Computed values

AsHO$_{2}$ (space group P2$_{1}$) by HSE06 -> calculated min. direct gap 5.36 eV